Calculated properties

We ran DFT (r2SCAN) on NiPt (space group R-3m) and found that its rigidity modulus is 86 GPa and its E is 229 GPa.

When silver monofluorophosphate (Ag2PO3F) (space group C2/c) is calculated with hybrid DFT (HSE06), the calculated minimum direct energy gap is 2.70 eV and the calculated band gap including spin-orbit coupling is 2.65 eV.

We ran DFT (r2SCAN) on CuAuTlP2 (space group Cmcm) and found that its magnetic moment per atom is 0.00 μ_B/atom.

We ran DFT (r2SCAN) on Li2CdZn2SnS6 (space group P-4) and found that its magnetic moment per atom is 0.00 μ_B/atom.

When Nb3Ni6Al2 (space group Im-3m) is calculated with DFT (r2SCAN), the mean atomic volume is 13.0 Å³ per atom.

We ran r2SCAN+D4 on La3As2Cl2 (space group R-3m) and found that its ΔEf is -2.20 eV per atom.

We ran DFT (r2SCAN) on RbFe12Co14Ga4 (space group Cmcm) (remark: the magnetic order is undecided) and found that its max. atomic moment is 3.08 μB, its μ0M is 1.63 T, its magnitude of the spin polarization at the Fermi level is 20 % and its energy change from FM to the most stable non-FM ordering is 0.0 meV per magnetic atom.

When MnFe2Co3 (space group P-3m1) is calculated with DFT (r2SCAN), the magnetic moment per atom is 2.33 μ_B/atom.

We ran r2SCAN+U on double perovskite Ca2FeTaO6 and found that its rigidity modulus is 95 GPa and its E is 242 GPa.

We ran DFT (r2SCAN) on a (10-10) slab of Ir2CuB (space group P6_3/mmc) and found that its surface energy per unit area is 2.17 J m-2.

When K3PtO4 (space group P2/c) is calculated with DFT (r2SCAN), the mean atomic volume is 15.5 Å³ per atom.

We ran evGW0 from r2SCAN on ordered MgSe0.5S0.5 (space group P6_3/mmc) and found that its minimum direct band gap (evGW0) is 4.64 eV.